r2SCAN+U gives monoclinic NaCa6Ni3O12 (C2) a shear modulus μ of 74 GPa and an elastic modulus of 187 GPa.
r2SCAN predicts that rhombohedral Ta4Mo2Fe7 (R-3m) has a shear modulus μ of 109 GPa and an elastic modulus of 275 GPa.
As measured, LaCoO3 (R-3c) has a density of 7280 kg/m³ (298 K, theoretical density from lattice constants). r2SCAN+U predicts that rhombohedral LaCoO3 has a mass density of 7.05 g/cm3.
r2SCAN+U gives monoclinic V2SiO6 (P2_1/c) a mass density of 3.96 g/cm3.
r2SCAN predicts that Ta4Mn5CoAl2 (P-4m2) has a volume of 13.6 Å³ per atom.
r2SCAN predicts that MoO (I4/mmm) has a total magnetic moment per atom of 0.00 μ_B/atom.
HSE06 fit to orders, Monte Carlo gives Mg2VO3 (Pmma) (transition: Néel) (remark: from a model that lacks a coupling along its rows) a Néel temperature from HSE06 energy mapping of 175 K.
r2SCAN gives monoclinic Lu3MgZrN5 (Cm) a bulk modulus K of 184 GPa.
r2SCAN predicts that monoclinic Ti3OsIr (C2/m) has a mass density of 11.68 g/cm3, an E_compound − E_competing phases of 24 meV/atom, a cohesion energy of 6.63 eV per atom and a total density of states (TDOS) at EF of 0.49 per eV per atom.
r2SCAN+U gives hexagonal SrRuO5 (P6_422) a mass density of 3.75 g/cm3 and an E_compound − E_competing phases of 61 meV/atom.
r2SCAN predicts that tetragonal Mn4Fe5 (I4/mmm) has a volume of 12.7 Å³ per atom.
derived from diffusion Monte Carlo on cohesion (with LDA's fixed nodes) and from the RPA on formation and cohesion (on r2SCAN's orbitals) predicts that chalcopyrite MgSiN2 (I-42d) has a RPA underestimation of the cohesive energy of 0.17 eV per atom.